Computed values

vdW-DF3-opt1 predicts that the (11-20) surface of trigonal YAgS2 (space group P3m1) (8.0 Å thick) (remark: doubtful: it includes the strain energy of another functional's geometry) has a surface energy of 0.73 J/m2.
DFT-LDA gives the (1 0 0) surface of orthorhombic CaAuIn (space group Pnma) (14.6 Å thick) (remark: doubtful: it includes the strain energy of another functional's geometry) a surface energy of 0.97 J/m2.
DFT-LDA gives the (001) surface of MgAgBi (space group P4/nmm) (20.6 Å film) (remark: doubtful: it includes the strain energy of another functional's geometry) a surface energy of 0.44 J/m2.
HSE06 hybrid DFT predicts that the (0 0 1) surface of orthorhombic Zr6NO2 (space group Pnnm) (19.4 Å thick) (remark: doubtful: it includes the strain energy of another functional's geometry) has a surface energy of 1.82 J/m2.